| Compound | Symmetry | Case | Theory | Remark | Result |
|---|---|---|---|---|---|
| Ni2Cu3Al5 | P4/mmm | - | SevenNet-0 (machine-learned potential) | doubtful: it relaxed to a cell whose proportions differ from the given one's by over 8%; without LO-TO splitting | highest optical phonon frequency at Γ 308 cm⁻¹ |
| tetradymite-type Sb2SeTe2 | - | atomically thin sheet, 2 layers | PBE+D3(BJ) | - | VBM depth below vacuum 4.72 eV |
| Ga3As2Sb | Cc | (010) surface, 10.7 Å film | PBEsol | - | calculated band gap E_g 0.77 eV |
| Al4HfZrC5 | Cm | germanium replacing aluminum (GeAl) (site 2 of 4), 1 in 12 | RPBE | - | N(E) within ~0.4 eV of E_F 0.093 states/eV per atom |
| LaSH | P4/nmm | - | PET-OMat-S (machine-learned potential) | - | volume 18.0 A^3/atom |
| ZrTiVN3 | P-3m1 | sulfur replacing nitrogen (S_N) (next to 6 Zr), 16.7% S | PBEsol | - | N(E) within ~0.4 eV of E_F 0.647 states/eV per atom |
| cubic boron nitride(110) | - | 12.8 Å film | LDA | - | VBM depth below vacuum 6.99 eV |
| galena (PbS) | Fm-3m | (001) surface, 12.0 Å film | PBE | - | average distance from each atom to its closest neighbor 2.742 Å; distance between the top and bottom atomic planes of the slab 8.932 Å; shortest interatomic distance d_min 2.736 Å |
| PbSn4Se5(110) | I4/mmm | 12.0 Å film | HSE03 | - | electron affinity 3.38 eV |
| GeSb2Se2Te2 | R3m | - | HSE06 | - | calculated lowest direct bandgap 0.652 eV |
| wolframite-type scandium orthotantalate | P2/c | - | PBEsol | - | calculated band gap E_g 4.08 eV |
| RuNi(100) | C2/m | 16.7 Å film | LDA | - | N(E) within ~0.2 eV of E_F 1.227 states/eV per atom |
| Sc4InN5 | Immm | (010) surface, 4.5 Å film | PBEsol | - | specific surface energy 1.18 J m-2 |
| ordered CdS0.8Se0.2(11-20) | R3m | 8.3 Å film | PBEsol | - | electron affinity 4.34 eV |
| Ca2Mg3Si | R-3m | gallium replacing silicon (GaSi), 1 in 4 | PBE | - | lattice parameter a 5.966 Å; cell length c 14.72 Å; average distance from the impurity site to the 6 nearest atoms 3.023 Å; per-atom volume change ΔV/V_0 1.126 % |
| CaCu5 | P6/mmm | neutral vacant calcium site (VCa), 36-atom cell | LDA | - | N(E) within ~0.4 eV of E_F 0.368 states/eV per atom |
| InGa2Al2AsSb4 | C2 | - | PET-OMAD-S (machine-learned potential) | - | ΔH_f -0.14 eV/atom |
| alpha-quartz germanium(IV) oxide(0001) | P3_221 | 9.5 Å film | PBEsol | - | average distance from each atom to its closest neighbor 1.760 Å; distance between the top and bottom atomic planes of the slab 7.151 Å; shortest interatomic distance d_min 1.752 Å |
| lautite (CuAsS) | Pnma | P substituting for S, 1 in 8 | PBE | - | ΔE_sub 0.56 eV |
| Tl2Ga2Se2TeS | Fmm2 | - | PBEsol | doubtful: the gap is so narrow that the bands may be inverted | conduction-band effective mass 0.30 m0 |
| HfSi5N8 | Pm | - | PBE0 | - | calculated widest DOS gap near the Fermi level E_F 4.909 eV; calculated HOMO-LUMO energy gap ΔE_HL 4.909 eV |
| Hf3S2Se3Te | P3m1 | neutral vacant tellurium site (VTe), 36-atom cell | PBE+D3(BJ) | doubtful | N(E) within ~0.4 eV of E_F 0.254 states/eV per atom |
| iron diselenide | Pa-3 | - | r2SCAN | doubtful: the gap is so narrow that the bands may be crossed or inverted | calculated lowest direct bandgap 0.100 eV |
| Cd2ZnS2Se(100) | Imm2 | 8.1 Å film | PET-OMat-S+D3(BJ) (machine-learned potential) | - | specific surface energy 0.54 J m-2 |
| Hf3AlN | Cmcm | - | RPBE | - | N(E) within ~0.2 eV of E_F 0.471 states/eV per atom |
| TaWSSe3 | P3m1 | - | PBE | doubtful: it includes the strain energy of another functional's geometry | ΔH_f -0.72 eV/atom |
| ordered In0.5Ga0.5S | - | atomically thin sheet | LDA | - | electron affinity 4.64 eV |
| titanium monoaluminide(100) | P4/nmm | 9.8 Å film | vdW-DF-cx | - | E_vac − E_F 3.19 eV |
| WGeSi | I4mm | - | SevenNet-0 (machine-learned potential) | without LO-TO splitting | highest optical phonon frequency at Γ 275 cm⁻¹ |
| ScCuSi | P31m | titanium replacing scandium (TiSc), 1 in 9 | r²SCAN+D3(BJ)-ATM | doubtful: it includes the strain energy of another functional's geometry | ΔE_sub 0.60 eV |
| Ga2AlAs3 | P3m1 | neutral Ga vacancy (site 1 of 2), 24-atom cell | RPBE+D3 | - | calculated widest DOS gap near the Fermi level E_F 0.614 eV; calculated HOMO-LUMO energy gap ΔE_HL 0.000 eV |
| ordered Hf0.75Zr0.25Se2 | P2/m | sulfur replacing selenium (SSe) (site 2 of 4), 1 in 16 | MACE-MPA-0 (machine-learned potential) | doubtful: it includes the strain energy of another functional's geometry | ΔE_sub -0.36 eV |